{"formula": "monoclinic N4OSSi2Ti2", "sg": "#8", "case": "-1.5% (001) biaxial strain, out-of-plane dimension fixed", "xc": "MACE-MPA-0+D3(BJ) (machine-learned potential)", "E_strain [meV/atom]": 5.482, "mean in-plane stress σ∥ (positive = tensile) [GPa]": -4.615}